HfZrO4 (HZO) [Pc, #7], Sr replacing Hf (SrHf), an ordered alloy, in its lowest form at each charge by HSE06 (remark: not checked against measurements) → charge-state -2 relaxation volume, Fermi level pinned to the valence band edge 14.9 Å³, relaxation volume ΔV_rel of the -2 charge state, Fermi energy at the conduction band edge 11.4 Å³, strain derivative of the defect formation energy, dE_f/dε, for biaxial tension in the (001) plane, q = -2, E_F at the VBM -253 meV/%, slope of defect formation energy vs. tensile strain, uniaxial stress along [100], charge -2, Fermi level at the valence band edge -31 meV/%
wurtzite GaN [P63mc], interstitial Ta, in its lowest form at each charge by DD-r2SCAN (remark: the same atoms are lower as another defect; not checked against measurements) → charge-state +3 relaxation volume, Fermi level pinned to the valence band edge 22.3 Å³, relaxation volume ΔV_rel of the +3 charge state, Fermi energy at the conduction band edge 40.4 Å³, strain derivative of the defect formation energy, dE_f/dε, for biaxial tension in the (001) plane, q = +3, E_F at the VBM -557 meV/%, strain sensitivity of the defect formation energy under [100] uniaxial tensile stress, signed minimum over orientations (q = +3, Fermi level at VBM) -195 meV/%, strain coefficient of the formation energy (tension positive) for uniaxial loading along [100] with free lateral relaxation, most positive over orientations, charge +3, Fermi level at E_V -184 meV/%
hexagonal lanthanum oxide, interstitial H (H_i), in the lowest form on its migration path by PBEsol (remark: not checked against measurements) → charge-state -1 relaxation volume, Fermi level pinned to the valence band edge 2.7 Å³, relaxation volume ΔV_rel of the -1 charge state, Fermi energy at the conduction band edge 2.4 Å³
zinc-blende SiGe, P–B defect pair (PSi–BGe), an ordered alloy, in its lowest form at each charge by HSE06 (remark: not checked against measurements) → V_rel (q = 0) -24.1 Å³, strain derivative of the formation energy in charge state 0 under tensile biaxial strain in the (001) plane 166 meV/%, slope of defect formation energy vs. axial tensile strain, uniaxial stress in the [110] direction, q = 0 80 meV/%